LAK on r2SCAN+rVV10 geometries predicts that 2H-phase WSe₂ (P63/mmc) with 3.12% Re-for-W substitution (dopant concentration 5.0×10²⁰ cm⁻³) (bulk layered crystal, periodic neutral dopants, undoped r2SCAN+rVV10 lattice, site symmetry mm2, no SOC) (remark: not checked against measurements; another form is close in energy, and other methods may prefer it) has a theoretical band centre of the majority-spin Re d impurity band in the band gap above the VBM of 0.74 eV, a theoretical bottom of the majority-spin Re d level in the gap, above the valence band edge of 0.68 eV, a theoretical top of the majority-spin-channel Re d defect band in the gap, referenced to the VBM of 0.80 eV, an occupancy of the majority-spin Re d-like gap state of 100 % and a localization on Re of the majority-spin Re d level in the gap of 30 %.